First-principles data

formula; symmetry; case; method; remark; isotropic ⁶⁷Zn hyperfine coupling a [MHz]; axial ⁶⁷Zn hyperfine coupling b (A∥ = a + 2b) [MHz]
wurtzite ZnO; P63mc; Cu on Zn's site, charge 0, spin 1/2, about Cs symmetry, nucleus: Zn with 4 O at 1.97 Å, 3.23 Å from the atom with the most spin; r2SCAN on HSE06 geometries; "its structure isn't quite that of the measured centre; the isotropic part lacks core polarization"; -0.01; 0.59
InGaZnO4; P2/m; Va_In–W_In, Ga and Zn ordered in rows, charge +1, spin 1/2, on the In site with 6 O at a mean 2.19 Å and the In site with 6 O at a mean 2.19 Å, about C1 symmetry, nucleus: Zn with 5 O at 1.97 to 2.20 Å, 2.02 Å from the atom with the most spin; DD-PBE0 on HSE06 geometries; the isotropic part lacks core polarization; -17.7; 1.95